## pristine Mo(110) compared with an amorphous Si3N4 surface carrying 4.3 NH2 and 4.3 NH groups per nm², initial uptake of tricarbonyl(cycloheptatriene)molybdenum after the inhibitor bis(dimethylamino)dimethylsilane (100 Pa; a layer with a one-molecule gap in each cell wherever it stays), at 10 Pa precursor
transition-state theory on r2SCAN+rVV10 (no better than guessing on published processes) results
remark: this method missed its lab check on sticking probabilities; first steps on ideal surfaces, not a film's selectivity; one patch of a glass that a learned potential made; the slab has a lower form; this approach missed its lab check on selectivity; uptake on Mo(110) may be too high
log10 of the uptake rate on Mo(110) over that on Si3N4 (150 °C): 13.5
log10 of the uptake rate on Mo(110) over that on Si3N4 (250 °C): 12.0
log10 of the uptake rate on Mo(110) over that on Si3N4 (350 °C): 11.0